Calculated properties

Crystal  Symmetry  Case  Functional  Density of states within about 0.2 eV of the Fermi level [states/eV per atom]
LaRhNiP₂ (100) surface  No. 129  12.2 Å slab  r2SCAN+rVV10  0.373